First-principles data

| compound | space group | system | theory | energy relative to the unstrained structure [meV/atom] | average in-plane normal stress (+ tensile, − compressive) [GPa] |
|---|---|---|---|---|---|
| LaPrSi₄Zn₆ | P6/mmm | (0001) in-plane biaxial strain of +1.2% | PET-OMat-S (machine-learned potential) | 2.173 | 1.562 |